Compound, Symmetry, Method, Volume [Å³ per atom]
ScNbSi, #129, PET-OMAD-S (machine-learned potential), 18.1